With r2SCAN molecular dynamics, we obtain for the recoil ejection of N from the surface of bare β-Mo2N(001) (outermost N atom with 5 N-Mo bonds to the surface, 8.748 eV recoil along the outward surface normal, 1.44 nm² cell, 0 K, single trajectory) a perpendicular kinetic energy E_⊥ of N at 5 fs of 7.72 eV, a perpendicular kinetic energy E_⊥ of N at 10.57 fs of 5.53 eV, a perpendicular kinetic energy E_⊥ of N at 16.21 fs of 3.39 eV, a perpendicular kinetic energy E_⊥ of N at 25.56 fs of 1.53 eV, a perpendicular kinetic energy E_⊥ of N at 39.62 fs of 0.68 eV and a perpendicular kinetic energy E_⊥ of N at 56.46 fs of 0.44 eV.

Calculations on the recoil ejection of N from the surface of GaN(0001) with an F to top-Ga ratio of 3:4 (PKA: N with 4 N–Ga bonds to the surface, depth from topmost atom: 2.34 Å, E_PKA = 11.44 eV, direction: outward normal, cell: 1.05 nm², temperature: 0 K, one trajectory) with r2SCAN molecular dynamics yield a perpendicular kinetic energy E_⊥ of N at 4.37 fs of 10.24 eV, a perpendicular kinetic energy E_⊥ of N at 9.12 fs of 8.11 eV, a perpendicular kinetic energy E_⊥ of N at 13.68 fs of 5.61 eV, a perpendicular kinetic energy E_⊥ of N at 20.43 fs of 3.51 eV, a perpendicular kinetic energy E_⊥ of N at 29.15 fs of 1.77 eV and a perpendicular kinetic energy E_⊥ of N at 40.68 fs of 0.99 eV.

Calculations on the recoil ejection of N from the surface of pristine TiN(100) after an uptake of 8.4 O atoms nm⁻² (PKA: N with 3 N–Ti bonds to the surface, depth from topmost atom: 2.26 Å, E_PKA = 10.14 eV, direction: outward normal, cell: 0.71 nm², temperature: 0 K, one trajectory) with r2SCAN molecular dynamics yield a perpendicular kinetic energy E_⊥ of N at 4.65 fs of 8.91 eV, a perpendicular kinetic energy E_⊥ of N at 9.81 fs of 6.44 eV, a perpendicular kinetic energy E_⊥ of N at 14.86 fs of 4.40 eV, a perpendicular kinetic energy E_⊥ of N at 23.07 fs of 2.38 eV, a perpendicular kinetic energy E_⊥ of N at 32.5 fs of 1.12 eV and a perpendicular kinetic energy E_⊥ of N at 52.29 fs of 0.21 eV.